{"compound": "cassiterite (tin dioxide)", "system": "Al_Sn, charge +1, spin 1, about C1 symmetry, nucleus: Sn with 6 O at 2.06 to 2.11 Å, 3.64 Å from the atom with the most spin, mean of 2 alike", "method": "HSE06", "Voronoi atomic spin population ρ [electrons]": -0.001, "s contribution to the site's PAW-sphere spin magnetisation [electrons]": -0.001, "net p-electron spin within the atom's projector augmented-wave sphere [electrons]": -0.001}
{"compound": "single Ru adatom on clean α-MoO3(010)", "system": "unreacted with the surface", "method": "r2SCAN+rVV10", "remark": "this method missed its lab check", "energy required to remove the adatom from the surface to vacuum as a free atom [eV]": 3.79}
{"compound": "α-cristobalite SiO2(101) with 4.9 single Si-OH groups per nm²", "system": "reaction O-MoOCl3* + H → O-MoOCl2* + HCl (ligand's removal by a hydrogen atom; following O-H* + MoOCl4 → O-MoOCl3* + HCl; the grafted Mo is bonded to one O of the surface), 1.63 nm² cell", "method": "r2SCAN+rVV10", "zero-point vibrational energy (ZPVE) correction to the reaction energy between separated reactants and separated products [eV]": 0.14}
{"compound": "reaction Mo((CH3)3CN)2(CH3NCH2)(N(CH3)2)* → Mo((CH3)3CN)2(N(CH3)2)* + CH3NCH2* on Mo(321)", "method": "r2SCAN+rVV10//rev-vdW-DF2", "remark": "this method puts whole depositions too far uphill", "Δ_rE for separately adsorbed species [eV]": -1.46}
{"compound": "CH2CHCHO adsorbed on the Rh(111) surface", "method": "r2SCAN+rVV10//rev-vdW-DF2", "remark": "the same calculation in rev-vdW-DF2 missed its lab check; the slab's lower magnetic state isn't used", "chemisorption or physisorption energy (negative if bound) [eV]": -2.55, "formation energy (gas-phase references: CH4, H2O, H2) [eV]": 2.60}
{"compound": "Si2N2O", "space_group": "Cmc21", "system": "N on O's site next to interstitial H, charge +1, spin 1/2, about Cs symmetry, nucleus: O with 2 Si at 1.61 to 1.63 Å, 4.97 Å from the atom with the most spin, mean of 2 alike", "method": "r2SCAN on HSE06 geometries", "remark": "in a test radical the isotropic part was over 25% off the all-electron value", "isotropic ¹⁷O hyperfine constant A_iso [MHz]": -3.94, "anisotropic part b of the ¹⁷O hyperfine interaction (A∥ = a_iso + 2b) [MHz]": -1.44}
{"compound": "Si(NH2)2(OH)-N(SiH3)2 + H2O reaction in aqueous solution (Si–N cleavage, silicon nitride cluster model)", "system": "3 further explicit waters, in pure water, an alternative to the lowest path found, associative path", "method": "ωB97M-V/C-PCM//B3LYP-D4", "remark": "this method missed its lab check; ωB97M-V's Si-N barriers are far below those from measured etch rates", "effective activation Gibbs energy at 25 °C (maximum rise above the lowest preceding minimum, reactants included) [kJ mol⁻¹]": 65.9}
{"compound": "InGaZnO4 (amorphous)", "system": "O atom (bonded to 2 In, 1 Ga and 1 Zn; 2.91 Å from the defect) at an O vacancy (charge 0; the missing O was bonded to 1 In, 1 Ga and 1 Zn; nearest metals Zn at 1.6 Å, Ga at 1.9 Å, In at 1.9 Å, Ga at 2.6 Å and Ga at 3.0 Å)", "method": "HSE06 on r2SCAN geometries", "remark": "such values missed their lab check; a learned potential made the glass", "¹⁷O quadrupole coupling constant (C_Q) [MHz]": -1.50}
{"compound": "RuTi", "space_group": "#221", "system": "Mo_Ru, rich limits set by the pure elements or spontaneous vacancies, ignoring other compounds", "method": "optB86b-vdW on r2SCAN geometries", "remark": "not checked against measurements", "E_sol(Mo), Ru-rich, μ_Mo = E_bulk(Mo) [eV]": 0.85, "E_sol(Mo), Ti-rich, μ_Mo = E_bulk(Mo) [eV]": -0.68}
{"compound": "gaseous CHF=CF", "system": "name: 1,2-difluorovinyl radical", "method": "ωB97M-V//ωB97X-D3(BJ)", "EA_adiab [eV]": 2.08}
{"compound": "subsurface interstitial N under the Al-terminated θ-CuAl2(001) surface", "system": "the most weakly bound atom of an adsorbed layer of 5.5 N atoms/nm² (4 per cell), with the others left on the surface, most stable site 2.15 to 4.3 Å deep", "method": "BEEF-vdW on rescaled rev-vdW-DF2 geometries", "remark": "the same calculation in rev-vdW-DF2 missed its lab check on pure metals", "energy relative to the adsorbed state N* [eV]": 0.72}
{"compound": "a-In–Ga–Zn–O with cation ratio In:Ga:Zn = 1:3:2", "system": "Zn atom (neighbours O at 1.97, 1.97, 2.01 and 2.10 Å; nearest metal Ga at 3.11 Å; 3.7 Å from the defect) at an O vacancy holding one H (charge 0; as H on metal; the missing O was bonded to 2 Ga and 1 Zn; nearest metals Zn at 1.4 Å, Ga at 1.9 Å, Ga at 2.3 Å, Zn at 3.1 Å and Zn at 3.7 Å)", "method": "HSE06 on r2SCAN geometries", "remark": "not checked against measurements; a learned potential made the glass; the isotropic part lacks core polarization; this form is never the stable one in HSE06", "isotropic part of the ⁶⁷Zn hyperfine interaction [MHz]": 11.4, "smallest-magnitude principal component of the zinc-67 hyperfine interaction [MHz]": 10.5, "intermediate-magnitude principal value of the ⁶⁷Zn hyperfine tensor [MHz]": 10.6, "principal ⁶⁷Zn HFCC (largest in magnitude) [MHz]": 13.0}
{"compound": "gas-phase reaction SiH3(NSi2H6) + H2O → SiH2(NSi2H6)(OH) + H2", "system": "NSi2H6: disilylamido", "method": "transition-state theory on ωB97M(2)//PBE0-D3(BJ)", "remark": "not checked against measurements; the barrier from the reactants' complex may be much higher", "log10 of the effective first-order rate constant in s⁻¹ for 100 Pa of coreactant at 200 °C": -12.9, "log10 of the effective first-order rate constant in s⁻¹ for 100 Pa of coreactant at 300 °C": -10.3, "log10 of the effective first-order rate constant in s⁻¹ for 100 Pa of coreactant at 400 °C": -8.4}
{"compound": "reaction Ru(C2H5)Cp(CO)2(g) + 2 HCHO(g) → Ru(s) + 7/2 C2H2(g) + 4 CO(g) + 7/2 H2(g)", "method": "r2SCAN+rVV10//rev-vdW-DF2", "remark": "this method missed its lab check, putting depositions too far uphill", "electronic contribution to the reaction energy [eV]": 11.71, "reaction free energy at 200 °C with each gas at 1 bar [eV]": 5.13, "reaction free energy at 300 °C with each gas at 1 bar [eV]": 3.98, "reaction free energy at 400 °C with each gas at 1 bar [eV]": 2.83}
{"compound": "gas-phase dissociative ionization e⁻ + GeH2(NMe2)2 → GeH2(NMe2) + NMe2⁺ + 2 e⁻", "method": "r2SCAN-D4//ωB97X-D3(BJ)", "remark": "not checked against measurements; a ground state's spin is unsure; the ion is taken intact, though it has a lower isomer", "thermodynamic threshold (T = 0 K) [eV]": 11.25}
{"compound": "dissociative electron ionisation of an isolated InHF2 molecule giving neutral InF2, H⁺ and 2 outgoing electrons", "method": "CCSD(T)//ωB97X-D3(BJ)", "remark": "not checked against measurements", "thermodynamic threshold (T = 0 K) [eV]": 16.55}